## ThPaPu$_{2}$As$_{4}$ (P2/m)
r²SCAN+rVV10 results
DOS at the Fermi level (SOC included): 1.17 per eV per atom

## CaAg$_{5}$Zn$_{2}$ (Immm)
r2SCAN meta-GGA results
V/N: 19.2 A^3/atom

## Cu(NO$_{3}$)$_{2}$·6H$_{2}$O (P$\bar{1}$)
r²SCAN+rVV10 results
electron effective mass at 4° from the b axis: 43 m_e

## ordered Ga$_{0.125}$Al$_{0.875}$N (Cm)
r2SCAN meta-GGA results
electron DOS effective mass: 0.30 m_e
300 K effective density of conduction-band states N$_{C}$: 4.2e+18 cm⁻³
energy separation between the two lowest conduction bands: 1.01 eV
effective hole mass: 1.1 m_e
DOS effective mass m*$_{DOS}$ (holes): 1.8 m_e
effective density of states in the valence band at 300 K: 5.9e+19 cm⁻³

## Rb3Lu(BO3)2 (P-3m1)
r2SCAN meta-GGA results
electron DOS effective mass: 0.56 m_e
300 K effective density of conduction-band states N$_{C}$: 1e+19 cm⁻³
energy separation between the two lowest conduction bands: 2.27 eV
effective hole mass: 2.5 m_e
DOS effective mass m*$_{DOS}$ (holes): 4.2 m_e
effective density of states in the valence band at 300 K: 2.1e+20 cm⁻³

## Y$_{2}$AgAu (P4/mmm)
r2SCAN meta-GGA results
density of electronic states at ε$_{F}$: 0.56 per eV per atom

## Cs$_{2}$Cr(NO$_{3}$)$_{5}$ (P3$_{2}$21)
r²SCAN+U results
effective density of states in the valence band at 300 K: 1.8e+21 cm⁻³
VB1–VB2 splitting in the spin channel of the VBM: 0.00 eV
splitting between the highest spin-up and highest spin-down valence states: 0.02 eV

## Ba2Au6Ga (P-3m1)
r2SCAN meta-GGA results
colour parameter L*: 81
CIELAB a*: -3
CIELAB b*: 3
C*: 5

## KMnSbI$_{6}$ (P312)
r²SCAN+U+rVV10 results
V/N: 41.5 A^3/atom

## Sr$_{2}$MgIn (Cmcm)
r2SCAN meta-GGA results
B$_{0}$: 27 GPa

## C$_{10}$H$_{10}$Br$_{6}$CuN$_{2}$ (P$\bar{1}$)
HSE06 hybrid DFT results
maximum absolute site-projected moment within Cu spheres: 0.59 μB

## Sr2MgAg2 (P4/mbm)
r2SCAN meta-GGA results
Im ε$_{inter}$ at ħω = 3 eV: 4.1
Im ε$_{inter}$ at ħω = 5 eV: 2.1

## Li2ZnW2O8 (P-1)
HSE06 hybrid DFT results
calculated band-gap energy: 4.86 eV

## TlAg$_{2}$AlF$_{6}$ (R$\bar{3}$)
HSE06 hybrid DFT results
calculated band-gap energy: 4.22 eV

## Bi$_{2}$O$_{2}$S (P$\bar{3}$m1)
r2SCAN meta-GGA results
Pugh's ductility index (B/G): 2.40
longitudinal sound velocity: 4.36 km/s
transverse speed of sound: 2.26 km/s
average sound velocity: 2.52 km/s
Debye temperature θ$_{D}$: 284 K
minimum lattice thermal conductivity: 0.71 W/m-K

## YBiIrO$_{6}$ (P$\bar{3}$1c)
r2SCAN meta-GGA results
shear modulus μ: 55.6 GPa
Young's modulus E: 144 GPa
Poisson's ratio: 0.30
density ρ: 7.78 g/cm3
modulus of hydrostatic compression: 108 GPa
universal anisotropy index A^U: 0.87